Simulation summary

Within r2SCAN+rVV10, ZnRh₂SiS₆ in Cm, monoclinic is found to have a volume of 18 Å³ per atom.

ZnAl2SiO6 in P2/c was studied in r2SCAN meta-GGA, where its net magnetic moment equals 0.0 μB per atom.